Computed values

Crystal; Symmetry; Case; expt.; Method; Enthalpy of formation [eV atom⁻¹]
defect chalcopyrite zinc indium selenide; -; -; -; HSEsol; -0.72
CsAgWO4; I-4; -; -; PBEsol; -1.73
hexagonal CaRu₃Ge₂; P6/mmm; non-spin-polarized; -; r2SCAN; -0.25
triclinic Mg(ClO₄)₂·2H₂O; P1̄; -; Mg(ClO4)2(H2O)2 (C2/m): formation enthalpy -0.7431 eV/atom (298 K); HSE06+D3; -0.73
orthorhombic lithium hydrosulfide; Pnma; -; LiHS (phase not stated): formation enthalpy -254.4 kJ/mol; r2SCAN; -0.87
orthorhombic vanadium(III) oxyfluoride; Pmn2₁; -; -; r2SCAN+U+rVV10; -2.85
monoclinic LaAuO₃; P2/c; -; -; HSE06; -1.88
Ba5Sb3; P63/mcm; -; -; r2SCAN; -1.25
CsCoTe2; P-1; -; -; r2SCAN+rVV10; -0.54
FeRhReO6; P-421m; -; -; r2SCAN+rVV10; -1.53
hexagonal CsAuHg; P6₃/mmc; -; -; PBE; -0.30
RbNiCl3; Pm-3m; -; -; r2SCAN; -1.53
orthorhombic Ti₈Sn; Cmcm; -; -; PBE; -0.12
rhombohedral Zn₂MnWO₆; R3; -; -; r2SCAN+U; -1.95
MnF3; C2/c; -; formation enthalpy -1071.1 kJ/mol (298 K); r2SCAN+U; -2.77
orthorhombic lead tetrafluoride; F222; -; PbF4 (I4/mmm): formation enthalpy -930.7 kJ/mol, or -1.929 eV/atom (298 K); PBE; -1.80
Ba2Os3Ir9P4; I4mm; -; -; r2SCAN; -0.51
orthorhombic KTaS₃; Cmc2₁; -; -; r2SCAN+rVV10; -1.29
orthorhombic Rb₃Cu₃Br₅Cl₃; Pmmm; non-spin-polarized; -; r2SCAN+rVV10; -1.21
Pd2P2O7; C2/m; -; -; r2SCAN; -1.61
orthorhombic K₂BaI₄; Pbam; -; -; r2SCAN+rVV10; -1.83
monoclinic Zr₃Be₅Zn; Cm; -; -; r2SCAN; -0.20
tetragonal Ni₂VO₄F; I4₁/amd; -; -; r2SCAN+U; -1.96
FeOCl-type zirconium nitride bromide; -; -; -; optB86b-vdW; -1.74